{"formula": "MgSn7", "sg": "I4/mmm", "xc": "DFT (PBE)", "average volume per atom [Å³ per atom]": 27}
{"formula": "K2CoPdF6 (potassium cobalt palladium fluoride)", "sg": "P4/mbm", "xc": "r2SCAN+U", "average volume per atom [Å³ per atom]": 14}
{"formula": "LaIrAl4Si2 (lanthanum iridium aluminum silicide)", "sg": "P4/mmm", "xc": "DFT (PBE)", "average volume per atom [Å³ per atom]": 18}
{"formula": "Gd-Co-Rh-Sn compound Gd3CoRh2Sn3", "sg": "P-62m", "xc": "r2SCAN meta-GGA", "average volume per atom [Å³ per atom]": 21}
{"formula": "Sc2OsTl", "sg": "P4/mmm", "xc": "r2SCAN meta-GGA", "average volume per atom [Å³ per atom]": 20}
{"formula": "MgZrNb2N4 (magnesium zirconium niobium nitride)", "sg": "Pmma", "xc": "r2SCAN meta-GGA", "average volume per atom [Å³ per atom]": 11}
{"formula": "Lu3YTe6", "sg": "C2/m", "xc": "r2SCAN+rVV10", "average volume per atom [Å³ per atom]": 33}
{"formula": "Zr-Mn-Be compound ZrMnBe", "sg": "Cmcm", "case": "ISPIN = 1", "xc": "r2SCAN meta-GGA", "average volume per atom [Å³ per atom]": 13}
{"formula": "Mn3(BO3)4", "sg": "R32", "xc": "DFT (PBE)", "average volume per atom [Å³ per atom]": 10}
{"formula": "Fe-Co-Ir-Al compound FeCoIrAl", "sg": "P4/nmm", "xc": "r2SCAN meta-GGA", "average volume per atom [Å³ per atom]": 13}
{"formula": "Hg3TeBr6", "sg": "P1", "xc": "r2SCAN+rVV10", "average volume per atom [Å³ per atom]": 34}
{"formula": "mu-Nb7Ni6", "xc": "DFT (PBE)", "average volume per atom [Å³ per atom]": 15}